Simulation summary

With PBEsol, we obtain for FeMn<sub>7</sub>B<sub>8</sub> in Cm, No. 8 a Mn–neighbour distance averaged over the 7 closest atoms of 2.151 Å and a Fe–neighbour distance averaged over the 7 closest atoms of 2.154 Å.